First-principles data

La2CuSi [R3m], neutral Si vacancy, 32-atom cell, from the pure elements
functional: HSE06
remark: doubtful: it includes the strain energy of another functional's geometry
energy of formation: 2.55 eV

Si₅C [Cmc2₁], neutral Si vacancy (V_Si) (site 5 of 5), supercell of 60 atoms, under carbon-rich conditions
functional: PET-MAD-S 1.6 (machine-learned potential)
energy of formation: 1.44 eV

OsTiSr₂O₆ [Fm-3m], neutral Sr vacancy (V_Sr), 40-site supercell, all Δμ = 0 relative to the elemental phases
functional: SevenNet-l3i5 (machine-learned potential)
energy of formation: 4.59 eV

Al₅In₂P₃Sb₄ [Cm], neutral Al vacancy (V_Al) (site 5 of 5), 42-site supercell, all Δμ = 0 relative to the elemental phases
functional: LDA
remark: doubtful: it includes the strain energy of another functional's geometry
energy of formation: 2.27 eV

InTi₃S₆ [R-3], neutral Ti vacancy (V_Ti) (site 1 of 2), 40-site supercell, all Δμ = 0 relative to the elemental phases
functional: HSE06
remark: doubtful: it includes the strain energy of another functional's geometry
energy of formation: 4.51 eV

Ga6P5Sb [P3m1], neutral Sb vacancy, 48-atom cell, from the pure elements
functional: r2SCAN
remark: doubtful
energy of formation: 1.71 eV

Mo₃Ta₅ [Pmm2], neutral Mo vacancy (V_Mo) (next to 4 Mo and 4 Ta), supercell of 32 atoms, under molybdenum-rich conditions
functional: HSE06
remark: doubtful: it includes the strain energy of another functional's geometry
energy of formation: 4.07 eV

MnYSi [Pnma], neutral Y vacancy (V_Y), 24-site supercell, all Δμ = 0 relative to the elemental phases
functional: PET-OMat-S (machine-learned potential)
energy of formation: 3.41 eV

CdPb₂Se₃ [P-3m1], neutral Se vacancy (V_Se) (next to 6 Pb), 24-site supercell, all Δμ = 0 relative to the elemental phases
functional: PBEsol
energy of formation: 2.05 eV

ZrHfCSb [P-3m1], neutral C interstitial (Cᵢ), 32-site supercell, all Δμ = 0 relative to the elemental phases
functional: SG4
remark: doubtful: it includes the strain energy of another functional's geometry
energy of formation: 1.91 eV

ReSeTe, neutral Se vacancy (V_Se) (site 1 of 2) in a sheet, 36-site supercell, all Δμ = 0 relative to the elemental phases
functional: PBEsol
energy of formation: 3.48 eV

Ni₂CaSiAs [I4mm], neutral As antisite on the Ni site (As_Ni), 25-site supercell, all Δμ = 0 relative to the elemental phases
functional: LDA
remark: doubtful: it includes the strain energy of another functional's geometry
energy of formation: 1.59 eV

ordered RuGe₀.₅Sn₀.₅ [P4/mmm], neutral Sn antisite on the Ge site (Sn_Ge), 32-site supercell, all Δμ = 0 relative to the elemental phases
functional: TM
remark: doubtful: it includes the strain energy of another functional's geometry
energy of formation: 0.45 eV

MoW₄O₁₂ [I4/mmm], neutral W vacancy (V_W), 34-site supercell, all Δμ = 0 relative to the elemental phases
functional: PBEsol
remark: doubtful
energy of formation: -2.49 eV

Zn₅Mg₂STe₆ [R3m], neutral Mg vacancy (V_Mg) (next to 1 S and 3 Te), 42-site supercell, all Δμ = 0 relative to the elemental phases
functional: optPBE-vdW
remark: doubtful: it includes the strain energy of another functional's geometry
energy of formation: 3.31 eV

ScLuS₂Br₂, neutral Lu vacancy (V_Lu) in a sheet, 36-site supercell, all Δμ = 0 relative to the elemental phases
functional: SevenNet-l3i5+D3(BJ) (machine-learned potential)
energy of formation: 8.16 eV

Mo₂WNbSi₈ [I4/mmm], neutral Si vacancy (V_Si) (next to 4 Mo, 5 Si and 1 W), 24-site supercell, all Δμ = 0 relative to the elemental phases
functional: PET-MAD-S 1.6 (machine-learned potential)
energy of formation: 2.48 eV

AlNi₆Zr [P4/mmm], neutral Zr vacancy (V_Zr), 32-site supercell, all Δμ = 0 relative to the elemental phases
functional: PBEsol
energy of formation: 4.79 eV

Ni₇Fe [P4/mmm], neutral Ni antisite on the Fe site (Ni_Fe), supercell of 32 atoms, under nickel-rich conditions
functional: PBEsol
energy of formation: 0.00 eV

SrNbO3 [I4/mcm], neutral H interstitial, 30-atom cell, from the pure elements
functional: MS-B86bl
remark: doubtful: it includes the strain energy of another functional's geometry
energy of formation: 1.30 eV

In₅IrZr [P4/mmm], neutral Ir vacancy (V_Ir), 28-site supercell, all Δμ = 0 relative to the elemental phases
functional: MACE-MPA-0 (machine-learned potential)
energy of formation: 1.15 eV

In5Al3Sb8 [Pm], neutral In vacancy (site 4 of 5), 32-atom cell, from the pure elements
functional: r²SCAN+rVV10
remark: doubtful
energy of formation: 2.66 eV

Zn7Ga3 [P-1], neutral Zn vacancy (site 3 of 4), 30-atom cell, Ga-rich
functional: PBEsol
energy of formation: 0.36 eV

Cd2HgZnS4 [P1], neutral Hg vacancy, 32-atom cell, from the pure elements
functional: SevenNet-0 (machine-learned potential)
energy of formation: 2.13 eV